Computed values

Calculations on the reaction SiH3CH3(g) → SiH2CH3* + H* (dissociative adsorption) at the two atoms of one dimer (bare Si and bare Si) on otherwise Cl-saturated Si(001)(2×1) (cell cross-section 2.36 nm² parallel to the surface) with HSE06-D3(BJ)//r2SCAN+rVV10 (remark: not checked against measurements) yield an adsorption energy of the reactant before it reacts (negative values mean binding) of -0.91 eV and an E(product) − E(separated reactants) of -2.61 eV.
Calculations on the etch step *AlF3 + HCl(g) → *AlF3-Cl + H (on 1 O) (HCl splitting its H-Cl bond) on fluorinated α-Al2O3(0001), with 15.3 bridging F per nm² (simulation cell with a 1.37 nm² cross-section parallel to the surface) with r2SCAN+rVV10 (remark: not checked against measurements) yield a ΔE_ads before reaction (negative if bound) of -0.15 eV.
With rev-vdW-DF2//r2SCAN+rVV10, we obtain for the reaction SiCl2(g) + H* → SiHCl2* (insertion in a surface bond) at a surface Ge atom on hydrogen-passivated germanium (001) surface with 2×1 periodicity (cell cross-section 2.56 nm² parallel to the surface) (remark: not checked against measurements) an adsorption energy of the reactant before it reacts (negative values mean binding) of -0.63 eV and an E(product) − E(separated reactants) of -1.87 eV.
Calculations on the etch step (*Ge)(*GeH)(*Si)Si(OH) + H2O(g) → (*GeH)(*Si)Si(OH)2 + *GeH (H2O breaking the Si-Ge back bond) on Si0.5Ge0.5(100)-(2×1), with one H on each dimer atom (at the Si that starts bonded to O at 1.66, Si at 2.36, Ge at 2.40 and Ge at 2.47 Å, whose 2.40 Å bond breaks, 1.22 nm² cell) with rev-vdW-DF2//r2SCAN+rVV10 (remark: not checked against measurements; one random arrangement of the alloy) yield a ΔE_ads prior to reaction (< 0 when bound) of -0.48 eV, an energy change on forming the product from the separated reactants of -0.09 eV and an energy change on forming the product from the separated reactants at the most favourable site identified of -0.14 eV.
Calculations on the reaction Ga(CH3)3(g) + H* → Ga(CH3)2* + CH4(g) (exchange with a surface group; the molecule's C atom bonds to the surface group's H atom, and the rest of the molecule stays on the surface) at a surface N adatom on 2×2-reconstructed AlN(0001) surface with N adatoms and H coverage (cell cross-section 1.00 nm² parallel to the surface) with rev-vdW-DF2//r2SCAN+rVV10 (remark: not checked against measurements) yield an adsorption energy of the reactant before it reacts (negative values mean binding) of -0.89 eV, an energy change on going from the separated reactants to the separated products of -0.89 eV, a pre-desorption reaction energy, from separated reactants to adsorbed products of -1.10 eV and an E_des (product) of 0.22 eV.
With rev-vdW-DF2//r2SCAN+rVV10, we obtain for the reaction SiH3CH3(g) → SiH2CH3* + H* (dissociative adsorption) at the two atoms of one dimer (bare Si and bare Si) on clean Si0.75Ge0.25(001)-2×1 (2.41 nm² cell) (remark: not checked against measurements; one random arrangement of the alloy) an adsorption energy of the reactant before it reacts (negative values mean binding) of -0.61 eV and an E(product) − E(separated reactants) of -2.06 eV.
Calculations on the reaction O-Zr(C5H5)(NMe2)2* + H2O → O-Zr(C5H5)(NMe2)(OH)* + HNMe2 (co-reactant's ligand exchange; following O-H* + ZrCp(NMe2)3 → O-Zr(C5H5)(NMe2)2* + HNMe2; the grafted Zr is bonded to one O of the surface) on α-cristobalite SiO2(101) with 4.9 single silanols per nm² (1.63 nm² cell) with rev-vdW-DF2//r2SCAN+rVV10 (remark: not checked against measurements) yield an adsorption energy of the reactant before it reacts (negative values mean binding) of -0.66 eV, an energy change on going from the separated reactants to the separated products of -0.58 eV, a pre-desorption reaction energy, from separated reactants to adsorbed products of -0.85 eV and an E_des (product) of 0.27 eV.
With rev-vdW-DF2//r2SCAN+rVV10, we obtain for the reaction O-H* + SiMe3(NMe2) → O-SiMe3* + HNMe2 (first ligand exchange) on hydroxylated monoclinic ZrO2(001), with 7.5 bridging OH per nm² (1.07 nm² cell) (remark: not checked against measurements) an adsorption energy of the reactant before it reacts (negative values mean binding) of -0.85 eV, an energy change on going from the separated reactants to the separated products of -0.94 eV, a pre-desorption reaction energy, from separated reactants to adsorbed products of -1.31 eV and an E_des (product) of 0.37 eV.
With RPBE//r2SCAN+rVV10, we obtain for the etch step *GaCl + Cl2(g) → *GaCl-Cl + Cl (on 1 N) (Cl2 splitting its Cl-Cl bond; once the site has reacted with 1 Cl2) on adsorbate-free GaN(10-10) (simulation cell with a 0.99 nm² cross-section parallel to the surface) (remark: not checked against measurements) a ΔE_ads before reaction (negative if bound) of -0.23 eV.
With r2SCAN+rVV10, we obtain for the reaction SiH4(g) → SiH3* + H* (dissociative adsorption; SiH3 goes to the In adatom and H to the In rest atom) at an adatom and the nearest rest atom (bare In and bare In) on clean InN(0001)-2×2 with In adatoms (1.30 nm² cell) (remark: not checked against measurements) an adsorption energy of the reactant before it reacts (negative values mean binding) of -0.42 eV.
Calculations on the etch step CF4(g) → CF3 (on 1 Ru) + F (on 3 Ru) (CF4 breaking its C-F bond) on clean Ru(0001) surface (simulation cell with a 1.01 nm² cross-section parallel to the surface) with r2SCAN+rVV10 (remark: not checked against measurements) yield a ΔE_ads before reaction (negative if bound) of -0.24 eV and an energy of the product relative to the separated reactants of -1.06 eV.
Calculations on the reaction N-H* + SiI4 → N-SiI3* + HI (first ligand exchange) on β-Si3N4(0001), surface coverage 6.0 NH2 nm⁻² and 6.0 NH nm⁻² (cell cross-section 1.50 nm² parallel to the surface) with RPBE//r2SCAN+rVV10 (remark: not checked against measurements) yield an adsorption energy of the reactant before it reacts (negative values mean binding) of 0.25 eV, an energy change on going from the separated reactants to the separated products of 0.57 eV, a pre-desorption reaction energy, from separated reactants to adsorbed products of 0.78 eV and an E_des (product) of -0.21 eV.